Q: What does PBEsol ΔSCF on r2SCAN+rVV10 geometries give for a surface Ru atom (bonded to H and 9 Ru; level with the adsorbate-free surface's top heavy atom; one of 2 alike) beside intact adsorbed Ta(NtBu)(NEt2)3 on adsorbate-free Ru (0001) facet (adsorbed at an areal density of 0.63/nm²) (remark: its lab check passed, but had no case like this)?
A: The EB(Ru 3d5/2) (EF = 0, calibrated to one experimental line) is 279.69 eV and the ΔBE(Ru 3d5/2) vs. the substrate peak is -0.30 eV.